Task: estimate the the Bethe-Salpeter equation (on r2SCAN's bands, from G0W0's gap) result for magnesium tungstate [P2/c] (gap: G0W0).
Answer: calculated first bright exciton energy (based on the G0W0 gap) 3.93 eV

Q: What does r²SCAN give for ThIrSi3 [I4mm]?
A: The theoretical density is 9.54 g cm⁻³, the decomposition energy (negative if stable) is -13 meV/atom, the E_coh is 6.26 eV per atom and the DOS at the Fermi level is 0.35 per eV per atom.

Q: What does PBEsol, quasi-harmonic to first order give for Li2AgBr2Cl [P-3m1]?
A: The PBEsol coefficient of linear thermal expansion (CLTE) at 300 K, averaged over the three axes is 46.1 ppm/°C, the mode-averaged Grüneisen parameter at 300 K calculated with the PBEsol functional is 2.30 and the PBEsol temperature derivative of pressure at constant volume at 300 K is 4.54 MPa/K.

Task: estimate the r2SCAN+rVV10 result for Zr2Zn [I4/mmm].
Answer: Zn EFG V_zz -1.16 10²¹ V/m², EFG asymmetry parameter η at Zn 0.00, highest ν_NQR of ⁶⁷Zn 1.02 MHz and ⁶⁷Zn quadrupolar coupling constant (C_Q) 3.41 MHz